formula	space group	theory	result
LaMn2O5	Pbam	r2SCAN+U	average on-site force constant of La 206 N/m; average on-site force constant of Mn 375 N/m; average on-site force constant of O 200 N/m
ordered In1.5Al0.5O3	R-3	DFT-r2SCAN	average on-site force constant of In 275 N/m; average on-site force constant of Al 275 N/m; average on-site force constant of O 210 N/m
Ca2B2O5	P212121	DFT-r2SCAN	average on-site force constant of Ca 141 N/m; average on-site force constant of B 632 N/m; average on-site force constant of O 341 N/m
Rb6I5	C2/m	r2SCAN+rVV10	average on-site force constant of Rb 22 N/m; average on-site force constant of I 24 N/m
SrNi2As2	I4/mmm	DFT-r2SCAN	average on-site force constant of Sr 66 N/m; average on-site force constant of Ni 95 N/m; average on-site force constant of As 134 N/m
4H-PbI2	-	r2SCAN+rVV10	average on-site force constant of Pb 53 N/m; average on-site force constant of I 40 N/m
Cd3BeS4	P-43m	DFT-r2SCAN	average on-site force constant of Cd 100 N/m; average on-site force constant of Be 101 N/m; average on-site force constant of S 136 N/m
AgMnPdO4	Imma	r2SCAN+U	average on-site force constant of Ag 85 N/m; average on-site force constant of Mn 268 N/m; average on-site force constant of Pd 528 N/m; average on-site force constant of O 197 N/m
KC3O5N4H	P-1	DFT-r2SCAN	average on-site force constant of K 34 N/m; average on-site force constant of C 805 N/m; average on-site force constant of O 393 N/m; average on-site force constant of N 727 N/m; average on-site force constant of H 233 N/m
Cu2MgSnSe4	I-4	DFT-r2SCAN	average on-site force constant of Cu 58 N/m; average on-site force constant of Mg 96 N/m; average on-site force constant of Sn 171 N/m; average on-site force constant of Se 123 N/m
Zn2NF	Pna21	DFT-r2SCAN	average on-site force constant of Zn 202 N/m; average on-site force constant of N 325 N/m; average on-site force constant of F 65 N/m
BaAlF6	R-3m	DFT-r2SCAN	average on-site force constant of Ba 65 N/m; average on-site force constant of Al 253 N/m; average on-site force constant of F 103 N/m
Ba2SrBiO6	P21/c	DFT-r2SCAN	average on-site force constant of Ba 69 N/m; average on-site force constant of Sr 127 N/m; average on-site force constant of Bi 289 N/m; average on-site force constant of O 112 N/m
Zn3Mn9O16	P-4m2	r2SCAN+U	average on-site force constant of Zn 154 N/m; average on-site force constant of Mn 309 N/m; average on-site force constant of O 208 N/m
CaSnO2S	P4mm	DFT-r2SCAN	average on-site force constant of Ca 118 N/m; average on-site force constant of Sn 356 N/m; average on-site force constant of O 195 N/m; average on-site force constant of S 118 N/m
GaSiPS	P3m1	r2SCAN+rVV10	average on-site force constant of Ga 180 N/m; average on-site force constant of Si 233 N/m; average on-site force constant of P 191 N/m; average on-site force constant of S 157 N/m